DFT results

unsupported (011) nanosheet comprising 5 cationic layers of antipolar Pbca-HfO2, orientation given in the axes of a 10.0 × 5.2 × 5.0 Å cell, both faces clean by PBEsol on r²SCAN+rVV10 geometries (remark: not checked against measurements; it may have no barrier to the lower form; only metastable) -> specific surface energy (mean of both faces) 1.80 J m⁻², ΔE vs. bulk monoclinic (P21/c) 854.5 meV per cation, abs. face-to-face vacuum-level offset 0.00 eV
a free-standing (011) film of 8 cation layers cut from monoclinic (P21/c) ZrO2, with 1 H2O taken up on each face per 38 Å² cell by PBEsol on r²SCAN+rVV10 geometries (remark: the same calculation in r2SCAN+rVV10 missed its lab check) -> specific surface energy (mean of both faces, relative to the crystal and free H2O at 0 K) 0.65 J m⁻², energy of adsorption on the initially bare film, per H2O (negative when energetically favoured) -1.982 eV
freestanding (010)-oriented nonpolar Pbcn Hf0.5Zr0.5O2 thin film with a thickness of 5 cation layers, indexed with a = 4.9 Å, b = 5.7 Å, c = 5.2 Å, alternating Hf/Zr layers, no adsorbates by HSE06 on r²SCAN+rVV10 geometries (remark: not checked against measurements) -> specific surface energy (mean of both faces) 1.30 J m⁻², ΔE vs. bulk monoclinic (P21/c) 502.7 meV per cation, ΔE_bulk of the parent phase relative to the m-phase (P21/c) 84.1 meV per cation, abs. face-to-face vacuum-level offset 0.23 eV